wurtzite ZnO (space group P63mc), Ga on Zn's site, charge +1
functional: PBEsol
on-site force constant of Ga along the softest direction: 18.9 eV/Å²
intermediate principal value of the onsite force-constant tensor Φ_ii of the gallium atom: 20.0 eV/Å²
maximum principal value of the onsite force-constant tensor Φ_ii of the gallium atom: 20.0 eV/Å²

ZB GaAs
functional: HSE06
onsite force constant Φ_ii of the gallium atom along any direction: 10.0 eV/Å²

zincblende BP (space group F-43m), substitutional Ga on the B site, electrically neutral
functional: PBEsol
onsite force constant Φ_ii of the gallium atom along any direction: 19.1 eV/Å²

beta-Ga2O3, Ga lattice site with tetrahedral coordination
functional: HSE06
on-site force constant of Ga along the softest direction: 19.4 eV/Å²
intermediate principal value of the onsite force-constant tensor Φ_ii of the gallium atom: 24.2 eV/Å²
maximum principal value of the onsite force-constant tensor Φ_ii of the gallium atom: 26.8 eV/Å²

diamond-cubic Ge (space group Fd-3m), Ga substitutional, net charge -1 e
functional: r2SCAN
onsite force constant Φ_ii of the gallium atom along any direction: 10.4 eV/Å²

4H-SiC (space group P6_3mc), substitutional Ga on the C site, 4H, hexagonal C site, charge state -1
functional: PBEsol
on-site force constant of Ga along the softest direction: 22.8 eV/Å²
intermediate principal value of the onsite force-constant tensor Φ_ii of the gallium atom: 24.1 eV/Å²
maximum principal value of the onsite force-constant tensor Φ_ii of the gallium atom: 24.1 eV/Å²

bixbyite In2O3 (space group Ia-3), substitutional Ga on the In site, In site with S6 symmetry, neutral charge state
functional: r2SCAN
on-site force constant of Ga along the softest direction: 9.4 eV/Å²
intermediate principal value of the onsite force-constant tensor Φ_ii of the gallium atom: 13.9 eV/Å²
maximum principal value of the onsite force-constant tensor Φ_ii of the gallium atom: 13.9 eV/Å²